{"compound": "GaS", "system": "isolated sheet", "method": "DFT-PBE", "average in-plane Young's modulus of the sheet [N/m]": 78.15}
{"compound": "HfWCSn", "space_group": "R3m", "method": "MACE-MPA-0 (machine-learned potential)", "compression modulus [GPa]": 152}
{"compound": "Ti2CaBaO6", "space_group": "Fm-3m", "method": "MACE-MPA-0+D3(BJ) (machine-learned potential)", "compression modulus [GPa]": 186}
{"compound": "ZrHfN2", "space_group": "P4/mmm", "system": "+0.8% equibiaxial strain in (001)", "method": "PW91", "N(E) within ~0.2 eV of E_F [states/eV per atom]": 0.325, "average Fermi velocity [10⁵ m/s]": 9.693, "E_strain [meV/atom]": 2.569, "mean in-plane stress (negative in compression) [GPa]": 4.502}